CCSD(T)//ωB97X-D3(BJ) predicts that the reaction RuOBr₃(g) + e⁻ → RuOBr₂⁺(g) + Br(g) + 2e⁻ (remark: not checked against measurements; some of this molecule's thresholds have a large triples correction) has a minimum energy thermochemically required for the reaction at 0 K of 11.20 eV.